First-principles data

With MS-PBEl, we obtain for CaMoMnP2 [I-4m2] (remark: doubtful: it includes the strain energy of another functional's geometry) an E_f of -0.6 eV/atom.

With OFR2, we obtain for SrNi2GaAl [I-4m2] an E_f of -0.3 eV/atom.

Calculations on the Cr-Ni compound Cr3Ni [Pm-3n] with AM05 (remark: doubtful: it includes the strain energy of another functional's geometry) yield an E_f of 0.1 eV/atom.

With DFT-HSE06, we obtain for the Sr-Ag-Sn compound Sr2AgSn [P2_1/m] an E_f of -0.5 eV/atom.

Calculations on InAlPSb [P21/m] with TPSS (remark: doubtful: it includes the strain energy of another functional's geometry) yield an E_f of -0.1 eV/atom.

With DFT-r2SCAN, we obtain for Ti3CrB4 (titanium chromium boride) [R-3m] (remark: doubtful: it includes the strain energy of another functional's geometry) an E_f of -0.3 eV/atom.

Calculations on Fe7Pd [I4/mmm] with N12 yield an E_f of 0.1 eV/atom.

Calculations on CuInSnTe4 (copper indium tin telluride) [I-4] with DFT-PBEsol yield an E_f of -0.2 eV/atom.

Calculations on TaNb5N6 [R3] with LAK (remark: doubtful: it includes the strain energy of another functional's geometry) yield an E_f of -0.9 eV/atom.

Calculations on SnSi4C5 [P3m1] with DFT-PBEsol yield an E_f of 0.0 eV/atom.

With DFT-HSE06, we obtain for the Ni-Cu-Ag-In compound Ni6CuAgIn4 [I4/mmm] an E_f of -0.1 eV/atom.

With DFT (LDA), we obtain for the Nb-Rh-In compound Nb2Rh2In [I4/mmm] an E_f of -0.3 eV/atom.